First-principles data

compound; space group; functional; remark; formation energy from the elements [eV atom⁻¹]
TiPdPb; F-43m, #216; RPA@r²SCAN; -; -0.38
Ta2WMoN4; P3m1, #156; GGA-PBEsol; -; -0.90
MoWRu2Ni4Si10; C2, #5; optB88-vdW; doubtful: it includes the strain energy of another functional's geometry; -0.17
Mg2Cd2S3Se; R-3m, #166; r²SCAN; doubtful: it includes the strain energy of another functional's geometry; -1.17
IAtCl2; P-1; rVV10; -; -0.43
PbHgZn2Te4; P3m1, #156; r²SCAN; -; -0.36
InAl4N2As3; R3m, #160; revTPSS; doubtful: it includes the strain energy of another functional's geometry; -0.25
Nb2SnO6; C2/c, #15; GGA-PBEsol; -; -2.46